With rev-vdW-DF2, we obtain for Y_Ca in CaTeO₄ (Pbcn) (1 of 8 replaced) a calculated largest spacing between adjacent energy levels near the Fermi level of 2.324 eV and a calculated E_LUMO − E_HOMO of 0.000 eV.
Calculations on the (101) surface of Pt4GaSn (P4/mmm) (13.7 Å film) with r2SCAN meta-GGA yield a work function Φ of 4.63 eV.
With mBEEF, we obtain for neutral S_Te in Pt₂S₂SeTe (P2/m) (24-atom simulation cell) a DOS near E_F (about ±0.4 eV) of 0.098 states/eV per atom.
Calculations on W_Mo in intermetallic Ta₆NbMo (Cmmm) (1 of 4 replaced) with v2-sregTM yield a DOS near E_F (about ±0.4 eV) of 1.245 states/eV per atom.